First-principles data

Q: What does the Bethe-Salpeter equation for an X-ray absorption spectrum (on r2SCAN's bands) give for NF₃ in Fd3̄ (element: F)?
A: The BSE absorption cross-section at the first F K-edge peak is 4.82 Mb.

Task: estimate the the Bethe-Salpeter equation for an X-ray absorption spectrum (on r2SCAN's bands) result for OF₂ in Aea2.
Answer: BSE absorption cross-section at the first F K-edge peak 5.32 Mb